Computed values

TPSS predicts that the wolframite indium orthotantalate(001) surface (5.2 Å film) has an IP of 6.92 eV.
HSE06 predicts that the (110) surface plane of GaAl2P3 (gallium aluminum phosphide) (space group C2221) (5.2 Å film) has an IP of 6.25 eV.
r2SCAN gives the wurtzite-stannite Ag2ZnGeS4(110) surface (10.2 Å film) an IP of 5.78 eV.
HSE06@PBE predicts that the cadmium selenate(100) surface (space group Pmn21) (13.1 Å film) has an IP of 9.24 eV.
HSE06 predicts that a (10-10)-oriented slab of Li3YAs2 (lithium yttrium arsenide) (about 11 Å thick (on the ordered crystal's own axes), with Na for the outermost Li) has an IP of 3.23 eV.
r2SCAN+rVV10 gives a free-standing 2D crystal of Ge2STe (space group Pmc21) (2 layers) (remark: doubtful) an IP of 4.49 eV.
HSE06 predicts that the wolframite-type magnesium molybdate(110) surface (10.9 Å film) has an IP of 8.73 eV.
LDA gives a free-standing 2D crystal of SrGe2I6 (space group C2/m) (1 layer) an IP of 6.35 eV.
LDA predicts that the (11-20) surface plane of CsYMnBr6 (cesium yttrium manganese bromide) (space group P312) (14.0 Å film) has an IP of 6.15 eV.
WC gives the GaAlS2Se(010) surface (space group Cm) (5.6 Å film) (remark: doubtful: the cells may differ in a second way, such as a distortion that only some of them made, so their differences needn't come from the stated change) an IP of 6.06 eV.
HISS predicts that a neutral Se-site vacancy in a sheet of Ga2TeSe (32-atom cell) (remark: doubtful) has an IP of 5.79 eV.
LDA gives the (100) surface plane of Rb2SrSnTe4 (rubidium strontium tin telluride) (space group I-42m) (13.0 Å film) an IP of 5.44 eV.
HSE06 predicts that the (010) surface of CdHg4S2Se3 (space group Imm2) (8.5 Å film) has an IP of 5.99 eV.
PBEsol predicts that the (100) surface of Hf2N2O (space group C2/m) (11.1 Å film) has an IP of 4.78 eV.
LDA predicts that a free-standing 2D crystal of CoSeBr (space group C2/m) (3 layers) has an IP of 5.16 eV.
HISS predicts that a free-standing 2D crystal of MoSeTe (space group Imm2) (1 layer) has an IP of 5.51 eV.
r2SCAN gives the (001) surface plane of NaAlSe2 (sodium aluminum selenide) (space group C2/m) (11.3 Å film) an IP of 6.51 eV.
vdW-DF3-opt2 predicts that the (11-20) surface of Ba2SeTe (space group R-3m) (19.0 Å film) has an IP of 4.17 eV.
PBEsol gives the (010) surface of Tl2Te3 (space group C2/c) (6.5 Å film) an IP of 4.47 eV.
HSE06 predicts that the (100) surface of Ba3SiCl2 (space group Immm) (9.4 Å film) has an IP of 2.22 eV.
r2SCAN+rVV10 predicts that the (11-20) surface plane of NaScS2 (sodium scandium sulfide) (space group R-3m) (7.4 Å film) has an IP of 5.44 eV.
HSE06 gives the (110) surface plane of MgAgP (magnesium silver phosphide) (space group F-43m) (10.7 Å film) an IP of 4.46 eV.
TASK gives the (010) surface of HgSbTeI (space group Cm) (4.2 Å film) an IP of 5.27 eV.
PBEsol gives the (100) surface plane of YSc2N3 (yttrium scandium nitride) (space group P4/nmm) (9.8 Å film) an IP of 3.08 eV.